crystal, case, functional, remark, result
AlF-covered W(110), slab cell with a surface area of 1.14 nm², optB88-vdW//rev-vdW-DF2, not checked against measurements, mean adsorption energy per adsorbate (negative if bound) (14.1 per nm²) -2.76 eV
NO-covered Mo(321), slab cell with a surface area of 1.11 nm², rev-vdW-DF2, lies above a mixture of thinner and denser layers in rev-vdW-DF2, mean adsorption energy per adsorbate (negative if bound) (6.3 per nm²) -3.56 eV; mean adsorption energy per adsorbate (negative if bound) (12.6 per nm²) -3.13 eV
N(CH3)3 adlayer on the Al-terminated Al3Ti(110) surface, slab cell with a surface area of 1.4 nm², rev-vdW-DF2, not checked against measurements, mean adsorption energy per adsorbate (negative if bound) (0.7 per nm²) -1.04 eV; mean adsorption energy per adsorbate (negative if bound) (1.4 per nm²) -0.99 eV; mean adsorption energy per adsorbate (negative if bound) (2.1 per nm²) -0.93 eV
PF3-covered Ni(111), slab cell with a surface area of 0.85 nm², rev-vdW-DF2, "not checked against measurements; at best metastable in rev-vdW-DF2; a forced packing, past saturation", mean adsorption energy per adsorbate (negative if bound) (7.1 per nm²) -0.23 eV
"AlF/CoAl(110), Al/Co-terminated surface", slab cell with a surface area of 0.91 nm², RPBE//rev-vdW-DF2, not checked against measurements, mean adsorption energy per adsorbate (negative if bound) (13.2 per nm²) -1.90 eV
an adlayer of cod on Al-terminated θ-CuAl2(001), "1.46 nm² cell, cod: 1,5-cyclooctadiene", r2SCAN+rVV10//rev-vdW-DF2, "not checked against measurements; a forced packing, past saturation", mean adsorption energy per adsorbate (negative if bound) (3.4 per nm²) -1.12 eV; mean adsorption energy per adsorbate (negative if bound) (5.5 per nm²) 1.81 eV
"CO/TiN(100), N/Ti-terminated surface", slab cell with a surface area of 1.07 nm², rev-vdW-DF2, "not checked against measurements; at best metastable in rev-vdW-DF2; a forced packing, past saturation", mean adsorption energy per adsorbate (negative if bound) (15.8 per nm²) -0.08 eV
iridium (111) substrate carrying an adsorbed layer of atomic zinc, slab cell with a surface area of 1.03 nm², RPBE//rev-vdW-DF2, not checked against measurements; lies above a mixture of thinner and denser layers in rev-vdW-DF2, mean adsorption energy per adsorbate (negative if bound) (3.9 per nm²) -1.30 eV; mean adsorption energy per adsorbate (negative if bound) (5.8 per nm²) -1.36 eV; mean adsorption energy per adsorbate (negative if bound) (7.8 per nm²) -1.36 eV; mean adsorption energy per adsorbate (negative if bound) (9.7 per nm²) -1.39 eV; mean adsorption energy per adsorbate (negative if bound) (11.6 per nm²) -1.39 eV; mean adsorption energy per adsorbate (negative if bound) (13.6 per nm²) -1.42 eV